Relaxed structures from a DFT study of an ordered monolayer of the sulfonic acid C18H38O3S (R-SO3H → RSO3* + H*, R = octadecyl, H* on a surface anion) on bare tetragonal SrTiO3(001), SrO-ended

They can include metastable forms, forms that only their symmetry keeps from distorting, and reference structures, such as a clean host or a free molecule. Many lattices were held, and may come from another functional. Learned potentials proposed many of the starting structures, and made any amorphous part.

A slab (36 C, 76 H, 48 O, 2 S, 18 Sr and 12 Ti atoms), relaxed in rev-vdW-DF2 with the first 30 atoms held:
192
Lattice="-5.5023 11.0046 0 -5.5023 -5.5023 0 0 0 54" pbc="T T F"
O -5.509 0.001 1
O -0.007 0.001 1
O -8.251 2.752 1
O -2.748 2.752 1
O -5.509 5.503 1
O -8.251 8.255 1
Sr -5.506 -2.748 1.193
Sr -8.254 0.002 1.193
Sr -2.751 0.002 1.193
Sr -5.506 2.754 1.193
Sr -8.254 5.505 1.193
Sr -5.506 8.256 1.193
Ti -2.753 -2.749 2.918
Ti -5.504 0.002 2.918
Ti -0.002 0.002 2.918
Ti -8.255 2.753 2.918
Ti -2.753 2.753 2.918
Ti -5.504 5.505 2.918
O -4.192 -4.062 2.95
O -6.817 -1.438 2.957
O -4.065 -1.311 2.951
O -6.943 1.313 2.957
O -1.441 1.313 2.957
O -4.192 1.441 2.95
O -6.817 4.064 2.957
O -9.568 4.192 2.951
O -4.065 4.192 2.951
O -6.943 6.816 2.957
O -4.192 6.943 2.95
O -6.817 9.567 2.957
O -5.492 -5.445 4.921
O -2.875 -2.701 4.922
O -8.276 2.676 4.906
O -5.385 5.446 4.902
Sr -5.474 8.269 4.921
Sr -5.443 -2.811 4.99
O -5.462 -0.044 5.021
Sr -2.703 -0.047 4.957
Sr -5.566 2.818 4.969
O -2.788 2.778 5.017
Sr -8.279 5.53 4.965
Sr -2.805 5.569 4.982
O -6.944 4.175 6.711
O -6.763 6.996 6.658
O -1.501 -1.249 6.813
O -9.741 4.014 6.835
Ti -5.497 0.002 6.882
Ti -2.752 2.744 6.875
Ti -5.555 5.53 6.949
O -6.778 1.444 6.952
O -1.287 1.483 6.956
Ti -8.246 2.811 6.96
O -9.529 6.779 7.021
O -4.041 6.785 7.005
Ti -8.2 8.218 6.985
Ti -5.506 10.958 6.983
O -6.962 -1.292 7.075
O -4.023 1.274 7.057
O -4.173 4.021 7.135
O -4.24 -1.444 7.168
O -5.885 5.525 8.743
Sr -5.471 -2.899 8.837
Sr -2.677 -0.125 8.831
Sr -8.273 0.123 8.802
O -8.185 2.923 8.839
O -7.93 8.169 8.816
Sr -5.409 8.167 8.813
Sr -5.619 2.882 8.854
O -5.554 10.855 8.865
Sr -8.349 5.591 9.065
O -5.75 0.307 9.191
O -2.504 2.469 9.2
H -5.367 -0.156 9.966
H -2.892 2.916 9.979
O -4.153 4.274 10.702
O -4.393 6.715 10.739
O -4.125 -1.354 10.77
O -4.242 -3.78 11.007
H -7.209 8.381 11.099
S -4.738 5.448 11.442
S -3.932 -2.507 11.722
H -7.652 0.808 11.747
O -6.15 5.28 11.763
C -7.684 8.445 12.093
H -5.17 9.652 12.119
H -1.958 -0.422 12.42
H -7.317 -0.756 12.538
H -5.44 1.703 12.587
H -7.519 7.486 12.611
C -7.792 0.231 12.681
C -1.685 -1.374 12.914
O -4.664 -2.333 12.963
C -3.79 5.567 12.952
C -5.669 9.57 13.106
H -8.627 5.192 13.219
H -5.099 0.211 13.485
H -4.204 6.457 13.453
H -5.394 8.576 13.51
H -5.405 -4.851 13.633
C -5.594 1.198 13.563
H -3.146 2.579 13.576
H -4.026 4.683 13.563
C -7.091 1.001 13.803
H -2.193 -1.375 13.895
H -7.578 1.991 13.906
C -10.633 5.16 14.032
C -9.115 5.089 14.208
H -6.574 6.164 14.309
H -6.51 -1.942 14.621
H -2.972 1.14 14.582
C -3.422 2.151 14.562
H -8.832 4.084 14.582
C -4.943 2.028 14.671
H -5.398 3.04 14.679
H -7.243 0.479 14.767
H -8.858 7.156 14.791
H -5.622 10.571 15.022
C -8.561 6.155 15.158
C -7.04 6.088 15.311
H -4.485 7.198 15.357
H -6.334 -3.368 15.63
C -6.798 -2.363 15.601
H -4.433 -0.909 15.636
H -5.194 1.58 15.652
C -2.816 2.999 15.683
H -3.278 4.008 15.672
H -6.753 5.089 15.695
H -6.75 8.167 15.849
H -9.037 6.043 16.153
C -6.462 7.167 16.23
H -7.884 2.673 16.334
C -4.94 7.096 16.36
C -4.692 -1.332 16.626
H -4.212 -2.329 16.657
C -6.209 -1.503 16.721
H -6.691 -0.504 16.711
H -2.299 0.101 16.672
H -3.097 2.558 16.659
H -4.648 6.089 16.721
H -4.623 9.164 16.91
H -6.924 7.081 17.234
H -5.728 3.637 17.318
C -4.331 8.16 17.274
C -8.307 2.57 17.352
H -5.678 -4.429 17.695
H -6.468 -1.948 17.702
H -2.127 -1.328 17.695
C -4.104 -0.453 17.733
C -2.582 -0.319 17.657
H -4.564 0.554 17.689
H -8.016 1.56 17.699
H -7.962 4.632 17.91
C -6.15 3.527 18.337
C -7.675 3.622 18.264
H -3.58 4.603 18.304
H -4.76 8.065 18.291
H -3.559 -3.444 18.686
H -4.385 -0.87 18.72
C -0.458 0.663 18.685
H -2.429 1.56 18.723
H -5.859 2.514 18.677
H -5.514 10.656 18.733
C -1.981 0.547 18.766
H -5.82 5.583 18.921
H -6.946 0.094 19.252
H -8.1 3.528 19.283
C -3.995 4.491 19.324
C -5.521 4.572 19.259
H -5.8 -2.957 19.742
H -3.697 3.479 19.662
H -8.877 6.151 19.737
C -9.33 7.16 19.683
H -6.89 8.552 19.669
C -5.349 -3.967 19.783
H -2.265 0.13 19.752
H -3.672 6.55 19.914
C -3.362 5.538 20.242
C -7.337 -0.037 20.278
H -5.937 4.457 20.279
H -7.03 -1.053 20.591
H -3.651 -1.946 20.702
C -7.187 8.145 20.651
H -5.62 -4.382 20.774
C -3.207 -2.957 20.764
H -6.718 7.152 20.753
H -6.988 2.022 20.911
H -5.6 0.941 21.18
C -6.7 0.999 21.204
H -3.762 5.418 21.268
H -6.76 8.8 21.426
H -3.483 -3.35 21.76
H -7.022 0.85 22.248

A slab (36 C, 76 H, 48 O, 2 S, 18 Sr and 12 Ti atoms), relaxed in rev-vdW-DF2 with the first 30 atoms held:
192
Lattice="-5.5023 11.0046 0 -5.5023 -5.5023 0 0 0 54" pbc="T T F"
O -5.509 0.001 1
O -0.007 0.001 1
O -8.251 2.752 1
O -2.748 2.752 1
O -5.509 5.503 1
O -8.251 8.255 1
Sr -5.506 -2.748 1.193
Sr -8.254 0.002 1.193
Sr -2.751 0.002 1.193
Sr -5.506 2.754 1.193
Sr -8.254 5.505 1.193
Sr -5.506 8.256 1.193
Ti -2.753 -2.749 2.918
Ti -5.504 0.002 2.918
Ti -0.002 0.002 2.918
Ti -8.255 2.753 2.918
Ti -2.753 2.753 2.918
Ti -5.504 5.505 2.918
O -4.192 -4.062 2.95
O -6.817 -1.438 2.957
O -4.065 -1.311 2.951
O -6.943 1.313 2.957
O -1.441 1.313 2.957
O -4.192 1.441 2.95
O -6.817 4.064 2.957
O -9.568 4.192 2.951
O -4.065 4.192 2.951
O -6.943 6.816 2.957
O -4.192 6.943 2.95
O -6.817 9.567 2.957
O -5.384 -0.061 4.912
O -2.771 2.711 4.923
O -8.327 2.866 4.9
O -5.535 5.495 4.917
Sr -2.775 5.476 4.939
Sr -5.548 -2.711 4.952
O -2.781 -2.7 5.021
Sr -2.821 0.077 4.997
Sr -5.489 2.753 4.976
Sr -8.179 5.438 4.99
O -10.968 5.481 5.015
Sr -5.472 8.208 4.95
O -6.966 1.289 6.638
O -6.738 -1.517 6.796
O -4.268 7.014 6.803
Ti -5.493 -5.484 6.872
Ti -2.742 -2.742 6.885
Ti -8.225 2.701 6.928
O -3.988 4.268 6.886
O -7 6.789 6.946
Ti -5.559 0.034 6.962
O -1.466 1.26 6.96
O -4.227 1.487 7
Ti -2.753 2.811 6.995
O -6.769 4.036 6.953
Ti -5.459 5.493 6.979
O -4.242 -3.992 7.064
O -9.544 4.28 7.132
O -6.756 9.531 7.08
O -3.983 -1.284 7.167
O -8.176 2.492 8.736
Sr -5.574 -2.62 8.817
O -5.834 0.066 8.775
Sr -2.807 0.197 8.845
Sr -5.395 8.171 8.789
O -2.684 2.86 8.879
Sr -8.067 5.406 8.854
O -5.421 5.554 8.868
Sr -5.561 2.685 8.976
Sr -2.795 5.519 9.086
O -0.253 0.283 9.242
O -7.972 7.949 9.206
H -2.856 -2.574 9.964
H -10.834 5.369 10.019
O -4.104 -1.281 10.739
O -9.584 3.904 10.817
O -4.453 1.139 10.918
O -7.136 3.771 10.886
O -8.519 1.734 11.365
S -8.402 3.193 11.412
S -4.776 -0.181 11.518
O -6.183 -0.451 11.775
H -2.251 0.751 12.022
H -1.923 -0.887 12.629
H -5.711 4.563 12.722
H -5.579 -4.023 12.896
C -2.402 0.076 12.885
C -3.905 -0.131 13.089
C -8.397 3.642 13.146
H -8.603 4.723 13.178
H -6.692 2.339 13.432
H -4.147 -1.061 13.628
H -4.361 0.717 13.627
H -9.255 3.103 13.58
H -3.26 5.274 13.685
H -10.737 5.439 13.692
C -5.715 -4.581 13.845
H -3.292 -3.25 13.785
C -7.077 3.291 13.842
C -5.996 4.376 13.771
C -1.708 0.711 14.09
H -4.324 3.069 14.181
H -6.412 5.328 14.156
H -2.186 1.686 14.304
C -4.768 3.994 14.599
C -3.684 5.071 14.687
H -8.554 6.293 14.748
H -6.576 8.701 14.707
H -6.499 0.391 14.814
C -9.003 7.304 14.777
H -7.304 3.093 14.904
C -5.012 -3.828 14.974
H -1.856 0.088 14.993
H -4.141 6.023 15.026
H -5.46 -2.819 15.062
H -2.118 3.723 15.325
H -5.095 3.735 15.625
H -9.896 4.13 15.626
H -6.362 7.209 15.628
C -2.568 4.678 15.658
C -6.795 8.226 15.684
C -6.968 0.223 15.802
H -5.212 -4.334 15.939
H -3.244 -1.865 15.899
C -8.31 8.122 15.867
H -4.285 1.026 15.981
H -7.423 1.191 16.092
H -7.652 4.96 16.518
H -4.144 8.12 16.508
H -5.449 -1.123 16.564
C -4.587 9.133 16.595
H -3.009 4.472 16.653
C -5.897 -0.147 16.83
C -6.097 9.008 16.799
H -1.038 -0.985 16.874
H -8.529 7.671 16.855
C -4.788 0.899 16.959
H -2.108 1.675 17.14
H -5.237 1.885 17.19
H -7.44 3.468 17.442
H -5.411 5.812 17.401
C -7.862 4.491 17.5
C -9.375 4.402 17.705
H -3.309 -0.435 17.808
H -6.375 -0.298 17.816
H -9.797 5.425 17.77
H -6.3 8.516 17.771
C -3.742 0.561 18.022
C -2.616 1.591 18.12
H -5.439 -3.21 18.254
H -8.678 1.206 18.318
H -3.049 2.591 18.321
H -5.201 4.339 18.358
C -5.626 5.362 18.391
C -7.139 5.276 18.594
H -7.559 6.3 18.646
H -9.587 3.924 18.682
H -1.192 0.236 19.025
H -4.238 0.465 19.007
C -1.584 1.257 19.199
C -5.918 -3.261 19.252
H -3.237 -2.584 19.307
H -6.434 2.102 19.269
H -2.974 5.246 19.291
C -3.406 6.266 19.307
H -6.304 -2.241 19.449
C -4.922 6.17 19.481
H -5.35 7.191 19.51
H -7.35 4.812 19.578
H -9.978 6.372 20.107
H -2.085 1.224 20.186
C -6.709 1.658 20.241
C -4.859 -3.612 20.299
C -3.693 -2.623 20.316
H -6.26 0.652 20.282
H -6.518 9.093 20.317
C -8.226 1.585 20.403
H -8.651 2.606 20.409
H -4.083 -1.604 20.505
H -5.147 5.72 20.468
H -6.24 2.266 21.032
H -7.715 7.042 21.157
H -5.329 -3.647 21.302
C -8.112 8.059 21.345
C -6.958 9.063 21.332
H -8.473 1.149 21.389
H -1.856 -0.928 21.513
H -5.44 7.75 22.187
H -5.045 9.48 22.305
H -3.059 -2.976 22.357
C -5.869 8.751 22.356
H -6.273 8.771 23.382

A slab (36 C, 76 H, 48 O, 2 S, 18 Sr and 12 Ti atoms), relaxed in rev-vdW-DF2 with the first 30 atoms held:
192
Lattice="-5.5023 11.0046 0 -5.5023 -5.5023 0 0 0 54" pbc="T T F"
O -5.509 0.001 1
O -0.007 0.001 1
O -8.251 2.752 1
O -2.748 2.752 1
O -5.509 5.503 1
O -8.251 8.255 1
Sr -5.506 -2.748 1.193
Sr -8.254 0.002 1.193
Sr -2.751 0.002 1.193
Sr -5.506 2.754 1.193
Sr -8.254 5.505 1.193
Sr -5.506 8.256 1.193
Ti -2.753 -2.749 2.918
Ti -5.504 0.002 2.918
Ti -0.002 0.002 2.918
Ti -8.255 2.753 2.918
Ti -2.753 2.753 2.918
Ti -5.504 5.505 2.918
O -4.192 -4.062 2.95
O -6.817 -1.438 2.957
O -4.065 -1.311 2.951
O -6.943 1.313 2.957
O -1.441 1.313 2.957
O -4.192 1.441 2.95
O -6.817 4.064 2.957
O -9.568 4.192 2.951
O -4.065 4.192 2.951
O -6.943 6.816 2.957
O -4.192 6.943 2.95
O -6.817 9.567 2.957
O -5.383 -0.059 4.912
O -2.774 2.71 4.924
O -8.327 2.866 4.901
O -5.536 5.494 4.918
Sr -2.774 5.476 4.94
Sr -5.549 -2.711 4.952
O -2.781 -2.699 5.021
Sr -2.822 0.078 4.999
Sr -5.49 2.752 4.979
Sr -8.177 5.437 4.991
O -10.967 5.482 5.016
Sr -5.471 8.207 4.95
O -6.964 1.291 6.637
O -6.737 -1.518 6.795
O -4.269 7.014 6.802
Ti -5.492 -5.484 6.872
Ti -2.742 -2.742 6.884
Ti -8.225 2.7 6.93
O -3.987 4.269 6.89
O -7.001 6.79 6.948
Ti -5.56 0.032 6.967
O -1.465 1.261 6.962
O -4.226 1.486 7.009
Ti -2.753 2.809 6.999
O -6.768 4.035 6.958
Ti -5.458 5.493 6.983
O -4.24 -3.992 7.065
O -9.544 4.28 7.134
O -6.756 9.531 7.078
O -3.983 -1.283 7.169
O -8.18 2.484 8.737
Sr -5.569 -2.62 8.817
O -5.84 0.062 8.78
Sr -2.803 0.195 8.85
Sr -5.397 8.175 8.79
O -2.68 2.863 8.882
Sr -8.072 5.413 8.855
O -5.423 5.559 8.871
Sr -5.566 2.68 8.981
Sr -2.804 5.515 9.097
O -0.249 0.282 9.243
O -7.978 7.956 9.207
H -2.859 -2.567 9.967
H -10.829 5.369 10.02
O -4.097 -1.274 10.754
O -9.588 3.903 10.818
O -4.443 1.147 10.917
O -7.139 3.784 10.877
O -8.506 1.742 11.374
S -8.4 3.202 11.413
S -4.748 -0.167 11.541
O -6.146 -0.434 11.841
H -2.209 0.786 11.985
H -1.858 -0.843 12.607
H -5.698 4.572 12.705
H -5.515 -3.972 12.844
C -2.342 0.119 12.857
C -3.839 -0.099 13.088
C -8.39 3.661 13.143
H -8.599 4.742 13.17
H -6.688 2.36 13.444
H -4.063 -1.026 13.64
H -4.292 0.748 13.63
H -9.246 3.123 13.583
H -3.219 -3.199 13.737
H -3.248 5.286 13.661
H -10.673 5.499 13.658
C -5.652 -4.52 13.798
C -7.07 3.318 13.84
C -5.987 4.4 13.755
C -1.643 0.775 14.048
H -6.401 5.359 14.126
H -2.122 1.752 14.247
H -4.322 3.092 14.191
C -4.763 4.027 14.593
C -3.673 5.099 14.665
H -8.495 6.359 14.725
C -8.941 7.371 14.734
H -6.512 8.772 14.669
H -6.487 0.414 14.79
C -4.953 -3.751 14.919
H -7.297 3.136 14.905
H -5.396 -2.739 14.988
H -1.788 0.167 14.962
H -4.126 6.059 14.991
H -2.114 3.752 15.323
H -5.093 3.785 15.622
H -9.846 4.215 15.599
C -2.56 4.713 15.643
H -6.308 7.287 15.604
C -6.741 8.305 15.649
H -3.192 -1.784 15.835
C -6.956 0.255 15.779
C -8.257 8.203 15.819
H -5.161 -4.241 15.891
H -4.275 1.053 15.949
H -7.407 1.226 16.062
H -9.602 2.703 16.485
H -7.607 5.045 16.497
H -5.443 -1.093 16.551
C -10.044 3.717 16.567
H -3.005 4.521 16.639
H -0.995 -0.898 16.83
C -5.886 -0.113 16.81
H -8.485 7.763 16.811
C -6.053 9.094 16.763
C -4.773 0.929 16.93
H -2.087 1.696 17.095
H -5.219 1.917 17.162
H -7.4 3.552 17.421
H -5.367 5.895 17.389
C -7.82 4.576 17.478
C -9.334 4.489 17.678
H -9.755 5.512 17.741
H -6.261 8.608 17.737
H -3.293 -0.407 17.774
H -6.365 -0.253 17.798
C -3.722 0.591 17.989
C -2.593 1.618 18.078
H -5.4 -3.192 18.223
H -8.641 1.281 18.309
H -3.021 2.621 18.274
H -5.162 4.418 18.342
C -5.586 5.442 18.377
C -7.1 5.359 18.574
H -7.517 6.384 18.623
H -9.548 4.013 18.655
H -1.166 0.269 18.986
H -4.213 0.5 18.976
C -5.896 -3.227 19.213
C -1.56 1.289 19.157
H -3.213 -2.562 19.299
H -6.409 2.201 19.257
H -2.931 5.332 19.299
C -3.371 6.349 19.302
H -6.286 -2.205 19.387
C -4.886 6.246 19.472
H -5.317 7.266 19.502
H -7.316 4.896 19.558
H -2.062 1.256 20.144
H -9.981 6.415 20.121
C -6.685 1.776 20.236
C -4.858 -3.562 20.285
C -3.683 -2.583 20.303
H -6.223 0.777 20.305
H -6.504 9.117 20.336
C -8.203 1.687 20.391
H -8.639 2.704 20.382
H -4.065 -1.558 20.472
H -5.112 5.792 20.456
H -6.233 2.409 21.016
H -7.724 7.082 21.177
H -5.345 -3.571 21.279
C -6.96 9.1 21.344
H -8.451 1.261 21.381
C -8.119 8.102 21.35
H -1.854 -0.886 21.509
H -5.462 7.786 22.233
H -5.058 9.515 22.342
H -3.08 -2.92 22.355
C -5.887 8.791 22.387
H -6.306 8.822 23.406

A slab (36 C, 76 H, 48 O, 2 S, 18 Sr and 12 Ti atoms), relaxed in rev-vdW-DF2 with the first 30 atoms held:
192
Lattice="-5.5023 11.0046 0 -5.5023 -5.5023 0 0 0 54" pbc="T T F"
O -5.509 0.001 1
O -0.007 0.001 1
O -8.251 2.752 1
O -2.748 2.752 1
O -5.509 5.503 1
O -8.251 8.255 1
Sr -5.506 -2.748 1.193
Sr -8.254 0.002 1.193
Sr -2.751 0.002 1.193
Sr -5.506 2.754 1.193
Sr -8.254 5.505 1.193
Sr -5.506 8.256 1.193
Ti -2.753 -2.749 2.918
Ti -5.504 0.002 2.918
Ti -0.002 0.002 2.918
Ti -8.255 2.753 2.918
Ti -2.753 2.753 2.918
Ti -5.504 5.505 2.918
O -4.192 -4.062 2.95
O -6.817 -1.438 2.957
O -4.065 -1.311 2.951
O -6.943 1.313 2.957
O -1.441 1.313 2.957
O -4.192 1.441 2.95
O -6.817 4.064 2.957
O -9.568 4.192 2.951
O -4.065 4.192 2.951
O -6.943 6.816 2.957
O -4.192 6.943 2.95
O -6.817 9.567 2.957
O -2.75 -2.75 4.941
Sr -8.228 0.036 4.947
O -5.531 -0.014 4.928
O -8.238 2.806 4.915
O -5.554 5.487 4.905
Sr -5.452 -2.703 4.964
Sr -2.814 -0.064 4.963
O -0.056 0.079 5.008
Sr -5.58 2.749 4.952
O -2.631 2.696 4.984
Sr -8.209 5.502 4.983
Sr -5.495 8.198 4.968
Ti -2.764 2.753 6.846
O -4.248 3.95 6.827
O -3.981 6.74 6.752
Ti -5.503 -5.498 6.871
O -4.256 -1.483 6.878
O -3.977 1.245 6.892
O -6.76 1.508 6.904
O -9.81 4.006 6.927
Ti -5.485 5.499 6.938
O -6.746 7.021 6.948
O -7.021 -1.275 7.025
O -1.505 -1.205 6.979
Ti -5.52 0.033 6.998
Ti -8.311 2.749 6.986
O -7.02 4.257 7.008
O -9.521 6.745 6.995
Ti -8.234 8.261 7.005
O -1.255 1.491 7.247
Sr -5.353 -2.654 8.816
Sr -2.839 0.011 8.8
O -8.385 2.623 8.849
Sr -5.617 2.822 8.82
Sr -2.802 5.55 8.83
O -5.28 5.565 8.754
O -2.803 -2.669 8.881
O -5.457 0.038 8.881
Sr -8.172 5.49 8.929
Sr -5.54 8.152 8.942
O -3.114 2.834 9.044
O -10.724 5.292 9.175
H -2.485 2.859 9.799
H -0.229 0.069 9.969
O -6.55 4.137 10.763
O -6.679 -2.509 11.04
O -1.702 0.615 11.043
O -6.754 6.572 10.951
H -3.812 2.335 11.628
S -6.152 5.344 11.553
O -4.717 5.441 11.811
S -1.543 1.826 11.909
H -8.692 4.349 11.934
C -3.189 2.174 12.525
H -5.747 1.175 12.605
H -9.012 5.891 12.77
H -5.33 8.85 12.798
H -3.514 0.069 12.925
C -8.53 4.904 12.878
O -6.147 -3.862 13.028
H -3.124 3.135 13.06
C -7.022 5.074 13.097
C -3.737 1.044 13.396
H -6.573 4.151 13.498
H -7.836 0.1 13.615
C -5.249 1.174 13.596
H -7.63 8.03 13.748
H -5.697 10.358 13.653
H -6.772 5.908 13.77
C -5.191 9.382 13.761
H -5.581 -0.926 14.009
C -9.199 4.108 14.002
H -5.479 2.154 14.057
H -8.689 3.129 14.098
H -3.219 1.048 14.371
C -5.838 0.055 14.455
C -7.355 0.159 14.612
H -4.41 4.586 14.633
H -2.313 -1.531 14.743
C -7.374 8.458 14.738
H -4.309 -3.918 14.759
H -5.406 7.561 14.915
C -5.854 8.575 14.877
H -7.617 1.157 15.015
H -9.057 4.63 14.967
H -2.148 3.584 15.152
H -5.361 0.076 15.456
C -2.442 4.585 15.526
C -3.965 4.666 15.644
C -4.032 -3.497 15.743
H -0.908 0.556 15.743
H -6.545 3.61 15.679
H -4.48 -2.485 15.764
H -7.569 6.607 15.849
C -8.014 7.624 15.85
H -5.62 9.043 15.853
H -4.249 5.67 16.015
H -4.29 2.595 16.19
H -7.491 -0.83 16.534
C -4.568 3.601 16.562
C -0.666 0.99 16.732
H -1.142 1.989 16.745
H -8.658 2.613 16.661
C -6.09 3.693 16.684
H -3.058 -0.448 16.757
H -7.744 8.063 16.831
C -4.652 -4.347 16.855
H -9.68 5.656 16.858
H -6.368 4.698 17.056
H -6.414 1.623 17.224
C -6.704 2.627 17.592
H -4.114 3.686 17.568
C -2.794 -0.011 17.74
C -8.229 2.713 17.677
H -5.3 7.13 17.654
H -4.41 -3.899 17.838
H -5.205 -1.405 17.775
C -1.274 0.127 17.84
H -3.252 0.997 17.757
H -6.315 10.124 17.818
H -8.52 3.721 18.03
H -8.56 0.649 18.232
C -8.851 1.655 18.59
H -6.273 2.715 18.608
H -7.436 6.15 18.647
C -4.874 7.242 18.67
H -2.961 -1.877 18.823
C -4.93 -0.981 18.761
H -5.378 0.031 18.793
H -1.011 0.557 18.826
H -1.825 3.116 18.767
C -3.407 -0.864 18.852
H -5.169 8.252 19.012
H -5.193 5.184 19.256
H -8.422 1.75 19.607
H -9.561 5.148 19.592
C -5.493 6.194 19.596
H -3.99 2.121 19.746
C -7.019 6.272 19.665
H -5.09 -2.848 19.841
C -7.066 -1.972 19.76
H -7.526 -0.965 19.8
H -3.131 -0.438 19.836
C -5.546 -1.84 19.866
H -7.318 7.286 19.995
H -7.327 4.219 20.285
C -7.649 5.233 20.594
C -9.177 5.293 20.618
H -5.073 6.31 20.615
C -3.702 2.532 20.728
H -1.725 1.645 20.804
C -2.182 2.651 20.848
H -4.185 3.518 20.828
H -5.282 -1.411 20.853
H -9.494 6.309 20.918
H -9.506 3.24 21.279
H -4.123 1.871 21.503
H -5.41 9.807 21.512
C -9.812 4.263 21.551
H -7.26 5.375 21.621
H -1.918 3.062 21.841
H -9.506 4.432 22.596

A slab (36 C, 76 H, 48 O, 2 S, 18 Sr and 12 Ti atoms), relaxed in rev-vdW-DF2 with the first 30 atoms held:
192
Lattice="-5.5023 11.0046 0 -5.5023 -5.5023 0 0 0 54" pbc="T T F"
O -5.509 0.001 1
O -0.007 0.001 1
O -8.251 2.752 1
O -2.748 2.752 1
O -5.509 5.503 1
O -8.251 8.255 1
Sr -5.506 -2.748 1.193
Sr -8.254 0.002 1.193
Sr -2.751 0.002 1.193
Sr -5.506 2.754 1.193
Sr -8.254 5.505 1.193
Sr -5.506 8.256 1.193
Ti -2.753 -2.749 2.918
Ti -5.504 0.002 2.918
Ti -0.002 0.002 2.918
Ti -8.255 2.753 2.918
Ti -2.753 2.753 2.918
Ti -5.504 5.505 2.918
O -4.192 -4.062 2.95
O -6.817 -1.438 2.957
O -4.065 -1.311 2.951
O -6.943 1.313 2.957
O -1.441 1.313 2.957
O -4.192 1.441 2.95
O -6.817 4.064 2.957
O -9.568 4.192 2.951
O -4.065 4.192 2.951
O -6.943 6.816 2.957
O -4.192 6.943 2.95
O -6.817 9.567 2.957
Sr -8.23 0.035 4.949
O -5.526 -0.009 4.924
O -8.24 2.806 4.916
Sr -5.581 2.752 4.944
O -5.551 5.494 4.908
O -8.256 8.244 4.944
Sr -5.454 -2.702 4.965
Sr -2.809 -0.068 4.954
O -0.054 0.089 5.013
O -2.621 2.696 4.979
Sr -8.21 5.498 4.985
Sr -5.501 8.195 4.975
Ti -2.766 2.752 6.841
O -4.251 3.939 6.814
O -3.978 6.738 6.763
O -4.261 -1.49 6.879
Ti -0.004 0 6.877
O -3.955 1.232 6.877
O -6.749 1.519 6.894
O -9.81 4.004 6.931
Ti -5.483 5.493 6.945
O -7.015 -1.264 7.015
O -1.51 -1.209 6.96
Ti -5.518 0.04 6.984
Ti -8.311 2.741 6.985
O -7.02 4.261 7.006
O -9.517 6.734 7.014
O -6.746 7.018 6.97
Ti -8.248 8.249 7.012
O -1.254 1.495 7.279
Sr -5.402 -2.591 8.843
Sr -2.822 -0.031 8.772
Sr -5.622 2.825 8.818
O -5.259 5.541 8.756
O -2.818 -2.64 8.887
O -5.433 0.068 8.869
O -8.369 2.632 8.853
Sr -8.194 5.464 8.918
Sr -2.778 5.537 8.874
Sr -5.536 8.128 8.947
O -3.11 2.939 9.016
O -10.754 5.211 9.18
H -2.573 2.512 9.712
H -0.2 0.145 9.935
O -1.597 1.202 10.752
O -6.542 4.159 10.776
O -6.755 6.599 10.91
O -6.441 -2.02 11.216
S -6.149 5.385 11.537
H -3.65 2.844 11.661
O -4.716 5.498 11.799
S -1.391 2.223 11.858
H -8.687 4.411 11.924
H -5.657 1.549 12.55
C -3.033 2.516 12.514
H -3.461 0.388 12.587
H -9.008 5.973 12.722
H -5.327 8.937 12.777
O -6.044 -3.768 12.923
C -8.531 4.987 12.856
C -7.024 5.154 13.083
C -3.611 1.286 13.214
H -2.936 3.378 13.192
C -5.105 1.451 13.506
H -6.581 4.238 13.507
H -7.717 0.375 13.559
H -5.707 10.458 13.606
H -6.774 6.003 13.737
H -7.638 8.123 13.724
C -5.201 9.485 13.734
H -5.469 -0.665 13.803
C -9.213 4.217 13.989
H -5.269 2.399 14.055
H -8.705 3.24 14.113
H -3.055 1.109 14.153
C -5.687 0.291 14.316
C -7.196 0.416 14.537
H -4.248 4.847 14.605
H -4.319 -3.811 14.738
H -2.333 -1.419 14.69
C -7.39 8.572 14.707
H -9.084 4.76 14.944
H -5.422 7.682 14.913
C -5.873 8.694 14.856
H -7.426 1.413 14.961
H -1.969 3.841 15.093
H -5.174 0.244 15.297
C -7.766 -0.66 15.466
C -3.785 4.915 15.609
C -4.05 -3.373 15.716
H -4.501 -2.361 15.717
H -0.918 0.677 15.728
H -6.356 3.859 15.658
H -7.585 6.739 15.846
C -8.033 7.754 15.829
H -5.647 9.178 15.827
H -4.066 5.913 15.999
H -4.094 2.835 16.132
H -7.295 -0.567 16.465
C -4.371 3.835 16.522
H -8.46 2.832 16.63
C -0.682 1.124 16.714
H -1.164 2.122 16.714
C -5.893 3.921 16.661
C -4.669 -4.206 16.839
H -3.072 -0.32 16.751
H -7.769 8.21 16.804
H -9.694 5.798 16.86
H -6.169 4.919 17.056
H -6.213 1.84 17.162
H -3.905 3.908 17.524
C -6.501 2.837 17.551
C -8.026 2.923 17.644
H -5.101 7.358 17.621
C -2.807 0.123 17.732
H -3.271 1.129 17.745
H -4.433 -3.741 17.816
H -5.214 -1.282 17.789
H -0.823 -0.738 17.813
C -1.288 0.268 17.828
H -8.314 3.931 18.004
H -8.366 0.857 18.191
C -8.651 1.864 18.554
H -6.065 2.905 18.567
H -7.249 6.423 18.609
C -4.673 7.461 18.637
H -2.959 -1.74 18.822
C -4.933 -0.855 18.772
C -3.411 -0.729 18.85
H -5.387 0.155 18.807
H -1.025 0.707 18.81
H -1.813 3.217 18.802
H -4.959 8.473 18.983
H -5.019 5.403 19.21
H -9.4 5.45 19.546
H -8.219 1.952 19.571
C -5.305 6.415 19.557
C -6.829 6.516 19.629
C -7.049 -1.868 19.794
H -7.522 -0.868 19.84
H -3.129 -0.298 19.831
H -3.949 2.182 19.801
H -5.064 -2.721 19.857
C -5.531 -1.718 19.884
H -7.11 7.528 19.98
H -7.188 4.456 20.195
C -7.479 5.469 20.536
C -9.006 5.569 20.573
H -4.881 6.517 20.576
H -1.668 1.745 20.837
C -3.66 2.601 20.78
H -5.262 -1.284 20.868
C -2.141 2.744 20.887
H -4.158 3.579 20.88
H -9.293 6.589 20.89
H -9.395 3.515 21.201
C -9.662 4.543 21.496
H -5.259 10.125 21.473
H -4.064 1.936 21.56
H -7.078 5.571 21.564
H -1.874 3.157 21.877
H -9.337 4.684 22.54
